Calculated properties

DFT (r2SCAN) gives ordered Mg₀.₄Cd₀.₆S (R3m) (under an applied pressure of 1 GPa) a change in cell volume of -1.592 %.